First-principles data

r²SCAN run on Nb5Cr in Cmmm, neutral H interstitial, simulation box of 24 atoms finished: electronic density of states near the Fermi level (within about 0.4 eV) = 1.097 states/eV per atom
r²SCAN run on Y4N3(100) in I4/mmm, 12.2 Å thick layer finished: avg. NN distance rNN = 2.368 Å, slab thickness between the outermost nuclei = 10.00 Å, shortest interatomic contact = 2.302 Å
HSE06 run on MgCu2GeSe4 in I-42m finished: cell volume per atom = 23 Å^3/atom
r²SCAN run on Ta3Mo2Rh(010) in Cmmm, 6.7 Å thick layer finished: avg. NN distance rNN = 2.706 Å, slab thickness between the outermost nuclei = 4.354 Å, shortest interatomic contact = 2.703 Å
GGA-PBEsol run on HfCoSi2(100) in Cmcm, 9.3 Å thick layer finished: electronic density of states near the Fermi level (within about 0.2 eV) = 0.565 states/eV per atom
HSE06 run on BeZn5S3Se3 in Cm finished: theoretical largest gap near EF = 2.907 eV, theoretical electronic gap between occupied and empty levels = 2.907 eV
rVV10 run on Ti2PS2 in R-3m finished: lowest optical-branch frequency at the BZ center (negative for an imaginary mode) = 110.8 cm^-1
r2SCAN+SOC run on Ti2Rh3, (001) thin film, t ≈ 8 Å, outermost Rh atoms replaced with Co (remark: doubtful) finished: electronic density of states near the Fermi level (within about 0.2 eV) = 0.495 states/eV per atom, maximum spin magnetic moment on a single atom = 1.309 μ_B, magnitude of the largest atomic orbital magnetic moment = 0.042 μ_B
HSE06 run on calcium tungsten oxide in C2/c finished: theoretical largest gap near EF = 5.825 eV, theoretical electronic gap between occupied and empty levels = 5.825 eV
rev-vdW-DF2 run on ordered Hf0.2Ti0.8Se1.6Te0.4 in P-3m1 finished: electronic density of states near the Fermi level (within about 0.4 eV) = 0.436 states/eV per atom
GGA-PBEsol run on Ti4Co3 in P63/m finished: formation energy = -0.3 eV atom⁻¹
r²SCAN run on YMn2GeSi, (100) thin film, t ≈ 8 Å, outermost Mn atoms replaced with Cr finished: net magnetic moment μ = 1.3 μB/atom